Calculated properties

- AgAlSi2As4(211) slab (I-42m): r2SCAN specific surface energy 0.58 J/m^2
- Sr2TiMoO6(111) slab (Fm-3m): r2SCAN specific surface energy 1.60 J/m^2
- BiGaO3(11-20) slab (R3c): r2SCAN specific surface energy 1.07 J/m^2
- Ta4Nb2C5(10-1) slab (C2/m): r2SCAN specific surface energy 1.97 J/m^2
- Al2GeSe (I-42d), (101) surface: r2SCAN (remark: may be polar) specific surface energy 0.87 J/m^2
- Sr4Ti4N7(001) slab (P-42m): r2SCAN specific surface energy 0.71 J/m^2
- TaNb2B2(100) slab (P4/mbm): r2SCAN specific surface energy 3.43 J/m^2
- AlTa2O6(110) slab (P4_2/mnm): r2SCAN specific surface energy 0.91 J/m^2
- Ba2PtIn2BiAs2(11-23) slab (P3m1): r²SCAN+rVV10 specific surface energy 0.69 J/m^2
- Na12Sr2Ca(CN2)9(11-21) slab (P-3m1): r2SCAN specific surface energy 0.73 J/m^2
- Ca2ScPt7P3(116) slab (I-4m2): r2SCAN specific surface energy 1.21 J/m^2
- Ba13La2Ti16O48(11-20) slab (R3m): r2SCAN specific surface energy 1.17 J/m^2
- Fe2Pd6Cu(133) slab (Fmmm): r2SCAN specific surface energy 1.61 J/m^2
- ScAlTeO6(2-1-14) slab (P-31c): r2SCAN specific surface energy 1.46 J/m^2
- K3TlZn2Si2Te8(120) slab (P222): r2SCAN (remark: perhaps lowered by a distortion) specific surface energy 0.29 J/m^2
- LiNiAl2(331) slab (Fm-3m), treated as non-magnetic: r2SCAN specific surface energy 1.41 J/m^2
- MnTiGeO5(100) slab (P-1): r²SCAN+U specific surface energy 0.90 J/m^2
- ZrPd2Be3(10-10) slab (P6/mmm): r²SCAN+rVV10 specific surface energy 2.24 J/m^2
- SmNiB4 (Pbam), (011) surface, no spin: r2SCAN specific surface energy 1.83 J/m^2
- Mg5Cd2Ga(321) slab (I4/mcm): r2SCAN specific surface energy 0.68 J/m^2
- Ag2CdSiTe3S (Cm), (010) surface: r²SCAN+rVV10 (remark: perhaps lowered by a distortion) specific surface energy 0.50 J/m^2
- CsZn2As2(001) slab (I4/mmm): r2SCAN specific surface energy 0.28 J/m^2
- Ag2PdPtS4(201) slab (C2/m): r2SCAN specific surface energy 0.50 J/m^2
- YZr2B6(11-26) slab (P6/mmm): r2SCAN specific surface energy 2.78 J/m^2
- CaGa2N2 (P-6m2), (21-30) surface: r2SCAN (remark: may be polar) specific surface energy 1.44 J/m^2
- RhIrTeO6(111) slab (P4_2nm): r2SCAN specific surface energy 1.10 J/m^2
- CuBe(100) slab (P2_13): r2SCAN specific surface energy 1.80 J/m^2
- CdTi2O5 (Cmcm), (001) surface: r2SCAN specific surface energy 0.97 J/m^2
- Sr2Fe2O5(121) slab (Pbam): r2SCAN specific surface energy 1.12 J/m^2
- V2Mo3H(110) slab (I-4m2): PBEsol specific surface energy 3.00 J/m^2
- ScIn3Ti2Se10(151) slab (C2/m): r²SCAN+rVV10 specific surface energy 0.47 J/m^2
- orthorhombic CoTe2 (Pnnm), (110) surface: r2SCAN specific surface energy 0.56 J/m^2